Calculated properties

Within HSE06, a (112̄0)-oriented surface of CuNb₂CS₂ [P3m1] (6.6 Å thin film) (remark: doubtful: it includes the strain energy of another functional's geometry) is found to have a surface energy of 1.37 J/m2.
Co₉Zr₂Hf [R3̄m] was studied in r²SCAN, where its calculated band gap equals 0.00 eV.
Within optB88-vdW, a rubidium atom occupying a barium lattice site in cubic NbBaO₃ (1 out of 8) (remark: doubtful: it includes the strain energy of another functional's geometry) is found to have a substitution energy of 1.32 eV.
Ga₂PtNiMo₁₂ [Fm3̄] was studied in r²SCAN, where its volume equals 15.0 Å³/atom.
Pb₂Cs₄Cl₄I₃Br [Amm2] was studied in PBEsol, where its volume equals 41.9 Å³/atom.
Within PBEsol, SnRuCa [P4/nmm] is found to have an elastic constant C33 of 87.98 GPa, an elastic constant C44 of 18.26 GPa, a Poisson's ratio (Hill average) of 0.282, a longitudinal speed of sound in a polycrystal of 4.016 km/s, a transverse speed of sound in a polycrystal of 2.213 km/s and an elastic Debye temperature of 257.7 K.
Within LDA, a neutral copper-on-tellurium antisite defect in VCu₃Se₂Te₂ [Cmm2] (simulation box of 32 atoms) is found to have a net spin moment of the cell of 1 μB and a largest spin moment on one atom of 0.887 μB.
Within PET-OMAD-S (machine-learned potential), an aluminum atom occupying a mercury lattice site (4-fold site) in Hg₁₉Rb₅ [I4/m] (1 out of 19) is found to have a substitution energy of 0.66 eV.